{"compound": "(101) orthorhombic La3Pt2Cu surface", "space_group": "Pnma", "method": "RPBE", "remark": "on (101), with the saddle 0.60 eV below the gas", "activation barrier E_a for dissociating gaseous N2 on the surface, calculated with the RPBE functional [eV]": 0.00}